First-principles data

scalar-relativistic CCSD(T) gives an isolated pair of neutral H and B atoms (lowest electronic state found, classical scattering by the repulsive part of the potential, by centre-of-mass energy) (remark: not checked against measurements) a σ<sub>MT</sub>(E = 100 eV) of 0.351 Å², a σ<sub>MT</sub>(E = 300 eV) of 0.108 Å² and a σ<sub>MT</sub>(E = 1000 eV) of 0.0223 Å².
PBEsol at r2SCAN's lattice gives the B-H pair (B<sub>Mg</sub>–H<sub>i</sub>) in MgO (Fm-3m, No. 225) (0 charge state, C_3v configuration) a B–H bond length at the defect of 1.156 Å.
hybrid DFT (HSE06) gives Mo on Si's site in diamond cubic Si (Fd-3m) (charge -1, spin 1/2, about D2d symmetry, nucleus: Si with 4 Si at 2.35 to 2.36 Å, 7.71 Å from the atom with the most spin, mean of 4 alike) a Voronoi spin population of the atom of 0.001 electrons.
RPBE//rev-vdW-DF2 gives the surface reaction CCHCHCHCC_ads → CCCHCHCC_ads + H_ads on single-crystal Mo(111) a reaction barrier measured from the adsorbed reactant of 0.77 eV.
B3LYP-D4/C-PCM gives the reaction of the ZrO<sub>2</sub> model cluster Zr(OH)<sub>3</sub>-OZr(OH)<sub>3</sub> with two molecules of HF in water that breaks the Zr–O bond (3 additional explicit water molecules, 1 M preassociated etchant, incoming ligand binds to the metal first) (remark: this method missed its lab check; the metal has fewer neighbors than in many solids, so may react far more easily than its film; the metal may hold too few waters; ωB97M-V's barriers on metals are below measured ones; forms with a further bridge, which can be much lower, were left out) a Gibbs energy change at 25 °C on going from the structure at the foot of the ωB97M-V barrier to the one at its top of 53.3 kJ/mol.
ωB97M-V//ωB97X-D3(BJ) predicts that gaseous IrCl(NH2)⁺ (triplet, cation of: amidochloroiridium) (remark: the singlet is spin-contaminated, so the true gap is probably about twice this) has an electronic energy of the singlet state with respect to the triplet state of 0.18 eV.
transition-state theory on r2SCAN+rVV10 gives the reaction O-H* + Ru(EtCp)2 → O-Ru(EtCp)* + EtCpH (Ru(EtCp)2 = bis(ethylcyclopentadienyl)ruthenium) at a full inhibitor layer of benzotriazole (bound by benzotriazole + OH* → C6H4N3* + H2O; 2.1 per nm²), less one molecule per cell, on amorphous SiO<sub>2</sub> with 4.1 OH/nm² (1.45 nm² surface unit cell, gas-phase pressure of 10 Pa) (remark: not checked against measurements; one patch of a glass that a learned potential made; the reference layer relaxed to a lower form; the slab has a lower form; with estimated vibrations) an Arrhenius activation energy at 250 °C, relative to the adsorbed state of 1.64 eV, a log10 of the first-order pre-exponential factor for reaction of the adsorbed species in s⁻¹ at 250 °C of 13.7, a log10 of the rate constant from the adsorbed state in s⁻¹ at 250 °C of -2.1, a log10 of the backward rate constant (s⁻¹) at 250 °C of 6.6, an E<sub>a</sub>,des of the gaseous product at 250 °C (Arrhenius) of 1.35 eV and a log10(A<sub>des</sub> / s⁻¹) for the gaseous product at 250 °C of 15.1.
r2SCAN+rVV10//rev-vdW-DF2 gives the reaction Pt(MeCp)(CH3)3* → Pt(MeCp)(CH3)2* + CH3* on Si-terminated PtSi(011) (axes b < a < c) precovered with 3.8 N(CH3)2 per nm² (A = 1.58 nm²) (remark: the same calculation in rev-vdW-DF2 missed its lab check on clean surfaces' barriers) a reaction barrier measured from the adsorbed reactant of 0.49 eV and an E<sub>a</sub>,app (from the gas-phase reactant) of -0.11 eV.